formula  system  theory  remark  reaction energy (from the separated reactants to the product) [eV]
pristine (111) facet of bixbyite-phase Y2O3  etch step HCl(g) → Cl (on 3 Y) + H (on 1 O) (HCl splitting its H-Cl bond, starting over Y and O), in-plane cell area of 1.94 nm²  HSE06-D3(BJ)//r2SCAN+rVV10  not checked against measurements  -3.54